[DFT-r2SCAN] CdHg4Se5 in I-4m2: calculated energy band gap = 0.0 eV
[AFQMC] RbAuC2 in P4/mmm: cohesive energy of the solid = 4.697 eV atom⁻¹